Simulation summary

Calculations on CsYTe$_{3}$O$_{8}$ in R$\bar{3}$ with r²SCAN yield a hole effective mass m$_{h}$* in the (001) plane of 3.4 m0 and a hole effective mass along the c axis of 6.1 m0.
With r2SCAN+rVV10, we obtain for Ca$_{3}$Sn$_{2}$S$_{7}$ in P6$_{3}$ a hole effective mass m$_{h}$* in the (001) plane of 30 m0 and a hole effective mass along the c axis of 1.5 m0.
Calculations on C14H20Cl2N2Na2O7S2 in C2 with r2SCAN+rVV10 yield a hole effective mass at 4° from the a axis of 48 m0.
With r2SCAN+U, we obtain for CoW$_{3}$(PO$_{4}$)$_{6}$ in R3 a hole effective mass m$_{h}$* in the (001) plane of 14 m0 and a hole effective mass along the c axis of 11 m0.